First-principles data

Compound, Symmetry, System, Theory, Result
gamma-LaB3O6, -, -, DFT (r2SCAN), ion-clamped dielectric constant (r²SCAN) 3.54
Co5Ga8, #123, "wavelength: 555, thickness: 10", DFT (r2SCAN), "b* (yellowness/blueness) 0.0; C* 4; total solar absorptance of a smooth, flat surface 48 %; visible light transmittance of a film 10 nm thick 39 %; width of the energy window where the principal components of Re ε differ in sign 0.00 eV; difference in reflectivity between polarization directions at a wavelength of 555 nm 2 points"
FeAl4N5, #82, (1 2 0) facet, DFT (r2SCAN), surface energy γ 2.28 J/m²
Ti2AsS, #187, -, DFT (r2SCAN), maximum magnetic moment on an individual atom 0.26 Bohr magnetons; saturation magnetization 0.15 T; magnitude of the spin polarisation of the Fermi-level density of states 76 %; energy change from FM to the most stable non-FM ordering 10 meV per magnetic atom